First-principles data

fluorinated (-111) facet of m-HfO2 (θ_F = 18.3 nm⁻²), C atom (bonded to 3 H and Al; one of 2 alike) of intact adsorbed AlMe2(OiPr), at a coverage of 0.76/nm² by HSE06 ΔSCF on r2SCAN+rVV10 geometries (remark: not checked against measurements; the surface is metastable, as it has a lower form; a bond of the surface opens) => ΔE_B(C 1s) relative to gaseous Me2AlOiPr (reference C bound to 3 H and Al) -0.07 eV
N-incorporated SiO2 on the polar surfaces of 4H-SiC, C atom (bonded to 1 H at 1.09 Å, 1 C at 1.70 Å and 2 Si at 1.85 Å; 4.1 Å from the defect's centre; 0.1 Å into the amorphous SiO2 from the interface at the Si face (0001) of 4H-SiC) at an O vacancy with added 2 H (charge +2; 1.3 Å into the amorphous SiO2 from the interface at the Si face (0001) of 4H-SiC) in a stack by r2SCAN ΔSCF on HSE06 geometries (remark: atoms' shifts narrowly missed their lab check; one small model of the interface; includes this model's interface dipole) => C 1s binding energy shift with respect to the average in the interior of defect-free 4H-SiC 2.71 eV
hydroxylated w-ZnO(10-10), 3.0 OH_t + 3.0 OH_b + 3.0 H2O per nm², C atom (in C2H5S; bonded to 2 H, C and S) of reacted EtSH (split into C2H5S (on Zn) and H2O (with OH from the slab, with no bond to the surface)), at a coverage of 0.75/nm² by r2SCAN ΔSCF on r2SCAN+rVV10 geometries (remark: not checked against measurements; other products may be lower) => C 1s core-level shift vs. C bonded to 2 H, C and S in gas-phase EtSH -1.83 eV, initial-state part of the C 1s shift (relative to C bonded to 2 H, C and S in gaseous EtSH) -0.44 eV, final-state (screening) part of the C 1s shift (relative to C bonded to 2 H, C and S in gaseous EtSH) -1.39 eV
bare Si0.5Ge0.5(100) in the p(2×2) buckled-dimer reconstruction, C atom (bonded to 2 H, O and C) of intact adsorbed EtOH, at a coverage of 0.82/nm² by HSE06 ΔSCF on r2SCAN+rVV10 geometries (remark: not checked against measurements; one random arrangement of the alloy; less sure, as electrons probably drifted into a level that the hole pulls down) => C 1s binding energy shift relative to gas-phase C2H5OH (C bonded to 2 H, O and C) -0.18 eV
bare β-Si3N4 (10-10) surface, C atom (in C6H17HfN3; bonded to 3 H and N; 3.3 Å above the adsorbate-free surface's top heavy atom; one of 2 alike) of reacted Hf(NMe2)4 (split into C6H17HfN3 (on N and Si), H (on N) and C2H6N (on Si)), at a coverage of 0.76/nm² by HSE06 ΔSCF on r2SCAN+rVV10 geometries (remark: not checked against measurements; other products may be lower) => C 1s core-level shift (CLS) vs. C bonded to 3 H and N in gas-phase TDMAH, averaged over 8 such atoms 0.67 eV
hydroxylated bixbyite In2O3(111), with 3.4 bridging OH per nm², C atom (in C12H33HfN4; bonded to 2 H, N and C; C-N 1.46 Å, C-C 1.52 Å; one of 2 alike) of reacted Hf(NEtMe)4 (turned into C12H33HfN4 (with H from the slab, on O)), coverage 0.56 per nm² by HSE06 ΔSCF on r2SCAN+rVV10 geometries (remark: not checked against measurements; other products may be lower) => C 1s chemical shift referenced to the carbon atom bonded to 2 H, N and C in the free tetrakis(ethylmethylamido)hafnium molecule -0.85 eV
hydroxylated α-Al2O3(0001), with 15.3 bridging OH per nm², C atom (bonded to 3 H and N; one of 6 alike) of intact adsorbed Ta(NtBu)(NMe2)3, coverage 0.73 per nm² by r2SCAN ΔSCF on r2SCAN+rVV10 geometries (remark: not checked against measurements) => core-level C 1s binding-energy shift (relative to C bonded to 3 H and N in gaseous Ta(NtBu)(NMe2)3, a mean over 6 such atoms) -1.22 eV, initial-state part of the C 1s shift (relative to C bonded to 3 H and N in gaseous Ta(NtBu)(NMe2)3, a mean over 6 such atoms) -0.32 eV, final-state (screening) part of the C 1s shift (relative to C bonded to 3 H and N in gaseous Ta(NtBu)(NMe2)3, a mean over 6 such atoms) -0.90 eV
pristine tantalum (110) substrate, C atom (bonded to 3 H and Si; one of 3 alike) of intact adsorbed SiMe3Cl, at a coverage of 0.81/nm² by RPBE ΔSCF on r2SCAN+rVV10 geometries (remark: not checked against measurements; at best metastable, as a reacted form is lower; the hole is probably overscreened in this small cell; a charge-transfer final state, so the main line may lie higher) => C 1s core-level shift relative to C bonded to 3 H and Si in gas-phase SiMe3Cl (adsorbate-free surface's work function added) -0.36 eV
bare RuAl(110), C atom (bonded to H, 2 C and Co; one of 4 alike) of intact adsorbed CoCp2, coverage 1.00 per nm² by PBEsol ΔSCF on r2SCAN+rVV10 geometries (remark: not checked against measurements; partly dissociated, with a bond stretched by over 18%; may be in another magnetic state; at best metastable, as a reacted form is lower) => XPS chemical shift of C 1s vs. C bonded to 4 H in CH4(g) (adsorbate-free surface work function added) -1.99 eV
clean anatase TiO2(101), C atom (bonded to O and Mo; one of 6 alike) of intact adsorbed Mo(CO)6, at a coverage of 0.86/nm² by HSE06 ΔSCF on r2SCAN+rVV10 geometries (remark: not checked against measurements) => core-level C 1s binding-energy shift relative to C bonded to O and Mo in gaseous hexacarbonylmolybdenum -0.12 eV
bare β-Ga2O3 (010) surface, C atom (in C6H16NSi; bonded to H, N and 2 C; C-N 1.52 Å, C-C 1.53 Å) of reacted SiH3(NiPr2) (split into C6H16NSi (on Ga and O) and H (on Ga)), at a coverage of 0.73/nm² by r2SCAN ΔSCF on r2SCAN+rVV10 geometries (remark: not checked against measurements; the surface is metastable, as it has a lower form; other products may be lower) => core-level C 1s binding-energy shift (relative to C bonded to H, N and 2 C in gaseous SiH3(NiPr2)) 0.36 eV, initial-state part of the C 1s shift (relative to C bonded to H, N and 2 C in gaseous SiH3(NiPr2)) 1.48 eV, final-state (screening) part of the C 1s shift (relative to C bonded to H, N and 2 C in gaseous SiH3(NiPr2)) -1.12 eV
W(110), with half a layer of O in threefold hollows (2×1), C atom (in C2H6N; bonded to 3 H and N; one of 2 alike) of the adsorbed product of the step Ti(NMe2)4 → Ti(NMe2)3* + NMe2*, coverage 0.88 per nm² by RPBE ΔSCF on r2SCAN+rVV10 geometries (remark: not checked against measurements; the product may have lower forms) => core-level C 1s binding-energy shift (relative to C bonded to 3 H and N in gaseous Ti(NMe2)4, a mean over 8 such atoms, after adding the adsorbate-free surface's work function) -0.59 eV
OH- and H-passivated Si(100)-2×1 (one of each per dimer, OH lining one side of the row and H the other), C atom (in a molecule with no bond to the surface; bonded to 2 H and 2 C) of intact adsorbed EtCOOH, at a coverage of 0.85/nm² by PBEsol ΔSCF on r2SCAN+rVV10 geometries (remark: not checked against measurements; the surface is metastable, as it has a lower form; at best metastable, as a reacted form is lower) => core-level C 1s binding-energy shift (relative to C bonded to 2 H and 2 C in gaseous EtCOOH) -1.27 eV
α-cristobalite SiO2(101) with 4.9 single silanols per nm², C atom (bonded to 3 H and C; one of 3 alike) of intact adsorbed Al(OEt)3, coverage 0.61 per nm² by HSE06 ΔSCF on r2SCAN+rVV10 geometries (remark: not checked against measurements) => core-level C 1s binding-energy shift (relative to C bonded to 3 H and C in gaseous Al(OEt)3) -0.42 eV
bare Ru(0001), C atom (in C8H8O2Ru; bonded to H, 2 C and Ru; one of 4 alike) of reacted tricarbonyl(1,3-cyclohexadiene)ruthenium (split into C8H8O2Ru (on Ru) and CO (on Ru)), coverage 0.99 per nm² by RPBE ΔSCF on r2SCAN+rVV10 geometries (remark: not checked against measurements; other products may be lower; a charge-transfer final state, so the main line may lie higher) => core-level C 1s binding-energy shift (relative to C bonded to H, 2 C and Ru in gaseous Ru(chd)(CO)3, a mean over 4 such atoms, after adding the adsorbate-free surface's work function) -1.53 eV
bare Cu(111), C atom (bonded to 3 H and O; C-O 1.42 Å; one of 2 alike) of intact adsorbed Al(OMe)3, coverage 1.14 per nm² by r2SCAN ΔSCF on r2SCAN+rVV10 geometries (remark: not checked against measurements) => core-level C 1s binding-energy shift (relative to C bonded to 3 H and O in gaseous Al(OMe)3, after adding the adsorbate-free surface's work function) -1.58 eV, initial-state part of the C 1s shift (relative to C bonded to 3 H and O in gaseous Al(OMe)3, after adding the adsorbate-free surface's work function) 0.72 eV, final-state (screening) part of the C 1s shift (relative to C bonded to 3 H and O in gaseous Al(OMe)3, after adding the adsorbate-free surface's work function) -2.30 eV